HSE06-D3(BJ)//r2SCAN+rVV10 with a ωB97M-V cluster correction run on H-passivated Ge(001)-(2×1) with −3.0% biaxial in-plane strain, reaction H* + H* → H2(g) (recombinative desorption) with one atom from each of two neighbouring top atoms that aren't dimerised (GeH-H and GeH-H), cell cross-section 2.41 nm² parallel to the surface (remark: not checked against measurements) finished: ΔE_rxn (separated products) = 0.03 eV, reaction energy to the adsorbed products, before desorption = 0.01 eV, energy needed to release the adsorbed product into the gas phase = 0.02 eV
r2SCAN+rVV10//rev-vdW-DF2 run on the reaction CH2CC* → CHCC* + H* on Si-terminated IrSi(011) (axes b < a < c) (remark: not checked against measurements) finished: surface reaction energy ΔE, each adsorbate in its own cell = 0.31 eV
r2SCAN+rVV10//rev-vdW-DF2 run on the reaction Nb(N(CH3)2)5* → Nb(CH3NCH2)(N(CH3)2)4* + H* on Si-terminated NbSi2(10-12) (remark: this method puts whole depositions too far uphill) finished: surface reaction energy ΔE, each adsorbate in its own cell = -1.14 eV
rev-vdW-DF2 run on elementary step BHCl2* + * → BHCl* + Cl* on Rh(111) (remark: not checked against measurements) finished: surface reaction energy ΔE, each adsorbate in its own cell = -0.24 eV
r2SCAN+rVV10 run on clean molybdenum (110) surface, reaction [C5H7O2]* + Mo(PhEt)2 → [C5H7O2]Mo(PhEt)* + PhEt (Mo(PhEt)2 = bis(ethylbenzene)molybdenum) at a full inhibitor layer of acetylacetone (enol) (bound by Hacac → C5H7O2* + ½ H2; 3.3 per nm²), cell footprint 1.54 nm² (remark: not checked against measurements) finished: ΔE, separated reactants → separated products = 1.63 eV
rev-vdW-DF2//r2SCAN+rVV10 run on bare Cu(111), reaction C6H9* + H2 → hexyne + H* at a full inhibitor layer of 3-hexyne (bound by hexyne → C6H9* + ½ H2; 2.7 per nm²), 1.48 nm² cell (remark: r2SCAN+rVV10 missed its lab check on layers' densities and losses) finished: reaction energy to the adsorbed products, relative to the separated reactants = -1.05 eV, ΔE, separated reactants → separated products = 0.24 eV, energy cost of desorbing the volatile by-product = 1.29 eV
r2SCAN+rVV10//rev-vdW-DF2 run on surface reaction SiH2(a) → SiH(a) + H(a) on the Si termination of hexagonal MoSi2(10-11) (remark: not checked against measurements) finished: surface reaction energy ΔE, each adsorbate in its own cell = -0.62 eV
optB88-vdW//rev-vdW-DF2 run on CH3C* → CH2C* + H* on the Al-terminated RuAl(100) surface (remark: not checked against measurements) finished: surface reaction energy ΔE, each adsorbate in its own cell = 0.13 eV